Simulation summary

With r2SCAN, against HSE06's band edges, we obtain for an interstitial Ni atom in tetragonal Al1 Ga3 P4 (space group I4̄2m) an EC − ED of 1.76 eV and a depth of the deepest CTL from the closest band edge of 0.52 eV.
Calculations on the (001) facet of monoclinic N5 Sr2 W2 (space group C2/m) with r2SCAN yield a surface energy of 0.7 J m-2.
With r2SCAN+D4, we obtain for trigonal Cu2 Zn1 (space group P3̄m1) a bulk modulus of 147 GPa.
With r2SCAN, we obtain for Ta3Zn2N (space group P4132) a Wulff shape elongation of 1, a Wulff shape flatness of 1, a mean surface energy of the equilibrium morphology of 2.64 J m-2, an E_form (5 nm NP) of -0.334 eV atom⁻¹ and a Wadell sphericity of the Wulff polyhedron of 0.98.
With r2SCAN+U, we obtain for triclinic Mn7 Na32 O32 Ta1 (space group P1) a cell volume per atom of 14 A^3/atom.
Calculations on cubic Ge15 O48 Sr16 Zr1 (space group Fm3̄m) with r2SCANh yield a cell volume per atom of 11 A^3/atom.
With r2SCAN, we obtain for rhombohedral Rh1 Ta8 (space group R3̄) a magnetization M of 0.0 μB/atom.
With r2SCAN+rVV10, we obtain for trigonal Ca1 O6 Te1 Zr1 (space group P312) a volumetric mass density of 4.84 g cm⁻³, an energy above the convex hull of competing phases of 58 meV per atom and an energy of cohesion of 5.65 eV atom⁻¹.
Calculations on trigonal Br9 Cs2 K1 Sb2 (space group P3̄m1) with r2SCAN+rVV10 yield a ΔEf of -1.3 eV atom⁻¹.
Calculations on orthorhombic O16 Sn7 W1 (space group Immm) with r2SCANh (remark: the magnetic order is undecided) yield a magnetization M of 0.0 μB/atom.
With HSE06, we obtain for Rb3LaSb2O6 (space group P-3m1) a calculated minimum direct band gap of 4.34 eV, a volumetric mass density of 4.69 g cm⁻³ and an energy above the convex hull of competing phases of -55 meV per atom.
With r2SCAN, we obtain for the (311) surface of NiRh2S4 (space group Fd-3m) a surface energy of 1.0 J m-2.
With HSE06, we obtain for BaTb2O4 (space group Pnma) (remark: 4f levels left out) a calculated bandgap energy of 4.7 eV.
Calculations on tetragonal TlSe with r2SCAN+rVV10 yield a ΔEf of -0.4 eV atom⁻¹. Measurements on it find a formation enthalpy of -61.1 kJ/mol (tetragonal, 298 K).
With r2SCAN+rVV10, we obtain for rhombohedral Lu4 O9 Sr3 (space group R3̄) a G of 59 GPa and a Young's modulus E of 153 GPa.
With HSE06, we obtain for monoclinic B1 Ba1 S3 (space group P2₁/c) a calculated minimum direct band gap of 3.79 eV and a calculated Eg (with SOC) of 3.70 eV.